Simulation summary

When Li3Lu3SeS5 (space group Cm) is calculated with PET-MAD-S 1.6 (machine-learned potential), the arithmetic mean of the Voigt and Reuss shear moduli is 34.72 GPa, the E_Hill is 85.35 GPa, the maximum phonon frequency at Γ (simulation cell) is 292.4 cm^-1, the ΔH_mix relative to LiLuS2 (R-3m) and LiLuSe2 (R-3m) is 3.218 meV/atom, the Poisson's ratio νH in the Hill approximation is 0.229 and the polycrystalline P-wave velocity is 4.240 km s⁻¹.
We ran r2SCAN+SOC on the ScPd2Cu (100) surface (space group I4/mmm) (thickness t = 8.0 Å) and found that its surface energy per unit area is 1.73 J m⁻².